First-principles data

NbRuB (Pmma), (301) surface by r²SCAN -> workfunction 4.25 eV
LaCuSi (P63/mmc), (10-12) surface by PBEsol -> workfunction 3.41 eV
rhombohedral Hf7N (R-3), (02-21) surface plane by r²SCAN -> workfunction 3.35 eV
hexagonal BaRh6B4 (P6/mmm), (11-20) surface plane by r²SCAN -> workfunction 3.61 eV